DFT results

## metaarsenic acid (C2/c)
HSE06 results
theoretical bandgap energy: 5.10 eV

## TiTa$_{3}$S$_{6}$ (P6$_{3}$22)
r2SCAN, with faces that a learned potential relaxed and DFT didn't results
formation energy of a 5 nm nanoparticle from MLIP-relaxed slabs (no DFT relaxation): -1.182 eV atom⁻¹